{"compound": "H on ethylbenzene-precovered Mo(321) (1.2 molecules nm⁻²)", "system": "1.67 nm² cell, PhEt: ethylbenzene", "method": "r²SCAN+rVV10//rev-vdW-DF2", "remark": "the same calculation in rev-vdW-DF2 missed its lab check on clean surfaces", "formation energy with H2(g) as the reference state [eV]": -0.92}
{"compound": "interstitial O in a-InGaZnO4 at a reduced density of 4.75 g/cm³", "system": "at a site where it rests at charge 0 as a peroxide ion, with O bonded to Ga at 1.91 Å, In at 2.21 Å, and O bonded to Zn at 2.06 Å, In at 2.22 Å, Fermi level at the conduction band minimum, against ½O2", "method": "DD-PBE0", "remark": "a learned potential made the glass; not checked against measurements, and a related check on crystals missed; one site in one model; a lower form exists", "formation energy in charge state 0 [eV]": 0.79}
{"compound": "CH3CHOH adsorbed on the Ru(0001) surface precovered with 5.9 × 10^14 CH3/cm²", "system": "1.02 nm² cell", "method": "RPBE//rev-vdW-DF2", "remark": "the same calculation in rev-vdW-DF2 missed its lab check on clean surfaces", "formation energy E_f with respect to gaseous CH4, H2O and H2 [eV]": 3.03, "change in adsorption energy relative to the clean surface (positive = weaker binding) [eV]": 0.56}
{"compound": "SiF3 on the Si-terminated IrSi(011) surface (axes b < a < c) with a precoverage of 15.3 Si per nm²", "system": "1.57 nm² cell", "method": "RPBE//rev-vdW-DF2", "remark": "the same calculation in rev-vdW-DF2 missed its lab check on clean surfaces; the surface itself rearranges; the layer is metastable", "formation energy E_f with respect to gaseous HF, SiH4 and H2 [eV]": -4.08, "change in adsorption energy relative to the clean surface (positive = weaker binding) [eV]": 0.03}
{"compound": "adsorbed Rh(CF3C(O)CC(CF3)O)(CO)2 on the (100) surface of rhodium", "method": "RPBE//rev-vdW-DF2", "remark": "the same calculation in rev-vdW-DF2 missed its lab check", "ΔE_f (vs. Rh(s), CH4(g), H2O(g), HF(g), H2(g)) [eV]": 14.83}
{"compound": "Ir(CH3NC(CH3)NCH2)(CO)2 adsorbed on Ir(111) precovered with 23.6 B per nm²", "system": "1.61 nm² cell", "method": "rev-vdW-DF2", "remark": "this method missed its lab check on clean surfaces; the surface itself rearranges; the search may have missed a lower arrangement of the layer", "ΔE_f (vs. Ir(s), CH4(g), NH3(g), H2O(g), H2(g)) [eV]": 4.27, "change in adsorption energy relative to the clean surface (positive = weaker binding) [eV]": -1.58}
{"compound": "SiF adsorbed on Si-terminated tetragonal WSi2(112) precovered with 16.9 Si per nm²", "system": "1.24 nm² cell", "method": "optB88-vdW//rev-vdW-DF2", "remark": "the same calculation in rev-vdW-DF2 missed its lab check on clean surfaces; the surface itself rearranges; the layer rearranges into a lower form than its reference", "formation energy E_f with respect to gaseous HF, SiH4 and H2 [eV]": -1.99, "change in adsorption energy relative to the clean surface (positive = weaker binding) [eV]": -0.81}